{"formula": "SrMgSn2Cl8 (strontium magnesium tin chloride)", "sg": "P2/m, No. 10", "xc": "r2SCAN with spin–orbit coupling", "band gap E_g including spin-orbit coupling (r2SCAN) [eV]": 3.20}
{"formula": "PbC12N4H10Br2", "sg": "P-1, No. 2", "xc": "r2SCAN with spin–orbit coupling", "band gap E_g including spin-orbit coupling (r2SCAN) [eV]": 1.73}
{"formula": "SrBeF4 (strontium beryllium fluoride)", "sg": "P2_1/c, No. 14", "xc": "r2SCAN with spin–orbit coupling", "band gap E_g including spin-orbit coupling (r2SCAN) [eV]": 8.62}
{"formula": "hannayite ((NH4)2Mg3(HPO4)4·8H2O)", "xc": "r2SCAN with spin–orbit coupling", "band gap E_g including spin-orbit coupling (r2SCAN) [eV]": 5.91}
{"formula": "Na2CdPdF6 (sodium cadmium palladium fluoride)", "sg": "P2_1/c, No. 14", "xc": "r2SCAN with spin–orbit coupling", "band gap E_g including spin-orbit coupling (r2SCAN) [eV]": 1.91}
{"formula": "Ce2O(PO4)2", "sg": "Cmce", "xc": "r2SCAN with spin–orbit coupling", "band gap E_g including spin-orbit coupling (r2SCAN) [eV]": 1.92}
{"formula": "Rb2InBr3 (rubidium indium bromide)", "sg": "C2/c, No. 15", "xc": "r2SCAN with spin–orbit coupling", "band gap E_g including spin-orbit coupling (r2SCAN) [eV]": 3.27}
{"formula": "Y2CaTe2Se2", "sg": "P2/m, No. 10", "xc": "r2SCAN with spin–orbit coupling", "band gap E_g including spin-orbit coupling (r2SCAN) [eV]": 1.14}
{"formula": "protoamphibole Mg7Si8O22F2", "xc": "r2SCAN with spin–orbit coupling", "band gap E_g including spin-orbit coupling (r2SCAN) [eV]": 5.81}
{"formula": "MgSbSe2Br", "sg": "C2/m, No. 12", "xc": "r2SCAN with spin–orbit coupling", "band gap E_g including spin-orbit coupling (r2SCAN) [eV]": 1.82}
{"formula": "HfAs8O18", "sg": "C2/c, No. 15", "xc": "r2SCAN with spin–orbit coupling", "band gap E_g including spin-orbit coupling (r2SCAN) [eV]": 4.11}
{"formula": "Cs3PdCl5 (cesium palladium chloride)", "sg": "P4/mbm, No. 127", "xc": "r2SCAN with spin–orbit coupling", "band gap E_g including spin-orbit coupling (r2SCAN) [eV]": 2.14}
{"formula": "C10H10BrF6N2P", "sg": "P2_1/c, No. 14", "xc": "r2SCAN with spin–orbit coupling", "band gap E_g including spin-orbit coupling (r2SCAN) [eV]": 3.94}
{"formula": "NH4SbCl6", "sg": "C2/c, No. 15", "xc": "r2SCAN with spin–orbit coupling", "band gap E_g including spin-orbit coupling (r2SCAN) [eV]": 2.52}
{"formula": "TlKGeO4", "sg": "P2_1/m, No. 11", "xc": "r2SCAN with spin–orbit coupling", "band gap E_g including spin-orbit coupling (r2SCAN) [eV]": 1.64}
{"formula": "Y2BaSi2S8", "sg": "Cc, No. 9", "xc": "r2SCAN with spin–orbit coupling", "band gap E_g including spin-orbit coupling (r2SCAN) [eV]": 3.19}
{"formula": "intermetallic Mg10PtBi4", "sg": "I4/m, No. 87", "xc": "r2SCAN with spin–orbit coupling", "band gap E_g including spin-orbit coupling (r2SCAN) [eV]": 0.20}
{"formula": "C13H17ClN2O3S", "sg": "P-1, No. 2", "xc": "r2SCAN with spin–orbit coupling", "band gap E_g including spin-orbit coupling (r2SCAN) [eV]": 2.38}
{"formula": "Cs2SrSn2Se4", "sg": "C2/m", "xc": "r2SCAN with spin–orbit coupling", "band gap E_g including spin-orbit coupling (r2SCAN) [eV]": 1.00}
{"formula": "NaHg2InS4 (sodium mercury indium sulfide)", "sg": "I-42m, No. 121", "xc": "r2SCAN with spin–orbit coupling", "band gap E_g including spin-orbit coupling (r2SCAN) [eV]": 1.00}
{"formula": "Cs3KCd2Cl8 (cesium potassium cadmium chloride)", "sg": "P-3m1, No. 164", "xc": "r2SCAN with spin–orbit coupling", "band gap E_g including spin-orbit coupling (r2SCAN) [eV]": 4.74}
{"formula": "ZnSe (zinc selenide)", "sg": "R3m, No. 160", "xc": "r2SCAN with spin–orbit coupling", "band gap E_g including spin-orbit coupling (r2SCAN) [eV]": 1.77, "experimental value": "ZnSe (F-43m): band gap = 2.6 eV (0 K)"}
{"formula": "CsAgGeF6", "sg": "P312", "xc": "r2SCAN with spin–orbit coupling", "band gap E_g including spin-orbit coupling (r2SCAN) [eV]": 3.46}
{"formula": "K8ZnTl10", "sg": "P4/nnc", "xc": "r2SCAN with spin–orbit coupling", "band gap E_g including spin-orbit coupling (r2SCAN) [eV]": 0.00}
{"formula": "LiBa3NbO6 (lithium barium niobium oxide)", "sg": "R-3c, No. 167", "xc": "r2SCAN with spin–orbit coupling", "band gap E_g including spin-orbit coupling (r2SCAN) [eV]": 3.57}
{"formula": "Rb2MoS4 (rubidium molybdenum sulfide)", "sg": "Pnma, No. 62", "xc": "r2SCAN with spin–orbit coupling", "band gap E_g including spin-orbit coupling (r2SCAN) [eV]": 1.74}
{"formula": "Ge", "sg": "P4_2/mnm, No. 136", "xc": "r2SCAN with spin–orbit coupling", "band gap E_g including spin-orbit coupling (r2SCAN) [eV]": 1.21}
{"formula": "intermetallic Cs2RbInBi2", "sg": "Ibam, No. 72", "xc": "r2SCAN with spin–orbit coupling", "band gap E_g including spin-orbit coupling (r2SCAN) [eV]": 0.25}
{"formula": "C8H6N4OS", "sg": "P-1, No. 2", "xc": "r2SCAN with spin–orbit coupling", "band gap E_g including spin-orbit coupling (r2SCAN) [eV]": 2.59}
{"formula": "FrCaCO3F", "sg": "P-62m, No. 189", "xc": "r2SCAN with spin–orbit coupling", "band gap E_g including spin-orbit coupling (r2SCAN) [eV]": 4.98}
{"formula": "Ca5As3O12F", "sg": "P-1, No. 2", "xc": "r2SCAN with spin–orbit coupling", "band gap E_g including spin-orbit coupling (r2SCAN) [eV]": 5.06}
{"formula": "C18H16Cl2N4Pd", "sg": "P-1, No. 2", "xc": "r2SCAN with spin–orbit coupling", "band gap E_g including spin-orbit coupling (r2SCAN) [eV]": 2.73}